First-principles data

PET-OMat-S (machine-learned potential) gives a (100)-oriented surface of Hf1 Mo1 O8 V2 [Cmm2, #35] (d_slab = 9.8 Å) a surface energy of 0.87 J/m². HISS gives a (110)-oriented surface of Au2 Sc1 Zn1 [Fm-3m, #225] (d_slab = 6.9 Å) a theoretical band gap of 0.00 eV. r²SCAN+D4 predicts that a (101)-oriented surface of Bi1 F4 Li1 [I41/a, #88] (d_slab = 4.8 Å) has an electron affinity of 1.65 eV. HSEsol predicts that a (100)-oriented surface of Ni3 Pt1 [I4/mmm, #139] (d_slab = 9.0 Å) has a theoretical band gap of 0.00 eV. PET-MAD-S 1.6 (machine-learned potential) predicts that Mg replacing As in As1 Cu3 S4 [P-43m, #215] (1 of 4 replaced) has a substitution energy of -2.44 eV. DFT-r2SCAN gives the (100) surface of CaYSe2F [P4/nmm] (5.9 Å film) a mean distance to the nearest neighbour of 2.527 Å, a distance between the film's outermost nuclei of 4.724 Å and a shortest distance between two atoms of 2.190 Å. GAM predicts that a neutral interstitial O atom in Pt5 Zn6 [Immm, #71] (supercell size: 33 atoms, chemical potential limit: Zn-rich) (remark: doubtful: it includes the strain energy of another functional's geometry) has a formation energy of 0.10 eV. DFT (LDA) gives a (100)-oriented surface of As4 Ga5 N1 [Imm2, #44] (d_slab = 5.8 Å) an ionization energy of 5.20 eV. MACE-MPA-0 (machine-learned potential) gives Ni4CoAu2In3 [Pm] an elastic Debye temperature of 203.1 K. PET-OMat-S (machine-learned potential) predicts that a (10-10)-oriented surface of Ag5 Al1 [P-62m, #189] (d_slab = 8.6 Å) has a surface energy of 0.89 J/m². HSE03 gives a nanosheet of Hf2 Te8 Ti1 Zr1 [C2/m, #12] (layer count 1) a density of states within about 0.2 eV of the Fermi level of 0.222 states/eV per atom. mBEEF predicts that a neutral Se-site vacancy (site 1 of 2) in Hf2 Nb1 Se2 Te4 [P3m1, #156] (36-site supercell, all Δμ = 0 relative to the elemental phases) (remark: doubtful: it includes the strain energy of another functional's geometry) has a formation energy of 3.93 eV. DFT-r2SCAN gives Ag1 Co2 Ni1 [P4mm, #99] a magnetic moment of 1.06 μB per atom. vdW-DF-C09 gives Au replacing Hg (site 1 of 3) in Ag4 Hg3 Se9 Sn2 [P1, #1] (1 of 6 replaced) (remark: doubtful: it includes the strain energy of another functional's geometry) a substitution energy of 1.39 eV. DFT-r2SCAN predicts that a (100)-oriented surface of O4 Ru1 W1 [Cmmm, #65] (d_slab = 10.2 Å) has a work function of 5.73 eV. DFT (LDA) predicts that a neutral Y-site vacancy in Ir2 Mg3 Y3 Zn1 [P31m, #157] (27-site supercell, all Δμ = 0 relative to the elemental phases) (remark: doubtful: it includes the strain energy of another functional's geometry) has a formation energy of 2.23 eV.